First-principles data

[r²SCAN+rVV10] ScAlN₂ [P3m1]: magnetic moment = 0.00 μB/atom
[DFT-r2SCAN] TiMnSb [P4/nmm]: magnetic moment = 0.00 μB/atom
[DFT-PBE] NiMn₂O₅ [P1̄]: magnetic moment = 0.50 μB/atom
[r²SCAN+rVV10] La₃CO₂I₃ [C2/m]: magnetic moment = 0.00 μB/atom
[r²SCAN+D4] IrSe₂Br [Pca2₁]: magnetic moment = 0.00 μB/atom
[DFT-r2SCAN] Li₂CoAlO₄ [P3̄m1]: magnetic moment = 0.00 μB/atom
[r²SCAN+U] CoAlBO₄ [Imma]: magnetic moment = 0.00 μB/atom
[DFT-HSE06] CuSe [C2/c]: magnetic moment = 0.00 μB/atom
[DFT-PBE] Li₂PtIn₂ [Pn3̄m]: magnetic moment = 0.00 μB/atom
[r²SCAN+rVV10] Rb₂CuTaSe₄ [C2]: magnetic moment = 0.00 μB/atom
[DFT-r2SCAN] BaCaSiO4 [P3m1]: magnetic moment = 0.00 μB/atom
[r²SCAN+D4] LuBiTe₃ [R3m]: magnetic moment = 0.00 μB/atom
[DFT-r2SCAN] CsYCd3S5 [R3m]: magnetic moment = 0.00 μB/atom
[DFT-PBE] Ti₅Nb₂In₂B₁₀ [P3m1]: magnetic moment = 0.00 μB/atom
[DFT-r2SCAN] LaNiAl2 [Cmmm]: magnetic moment = 0.00 μB/atom
[DFT-r2SCAN] Li₂PbO₂ [C2/m]: magnetic moment = 0.00 μB/atom
[r²SCAN+rVV10] chromium tritelluride (CrTe₃) [R3̄]: magnetic moment = 0.00 μB/atom
[DFT-r2SCAN] LiSiB [P6₃mc]: magnetic moment = 0.00 μB/atom
[DFT-r2SCAN] FePt(CN)₂ [R3̄m]: magnetic moment = 0.00 μB/atom
[r²SCAN+rVV10] CuGa₂Se₃Br [Cm]: magnetic moment = 0.00 μB/atom
[DFT-r2SCAN] MnFePt₂ [I4/mmm]: magnetic moment = 0.14 μB/atom
[DFT-PBE] Cs₄Pb₄Sn₅ [Cm]: magnetic moment = 0.00 μB/atom
[DFT-r2SCAN] TiNbOsB₂ [Pnnm]: magnetic moment = 0.00 μB/atom
[r²SCAN+rVV10] Cu2BeSiTe4 [I-42m]: magnetic moment = 0.00 μB/atom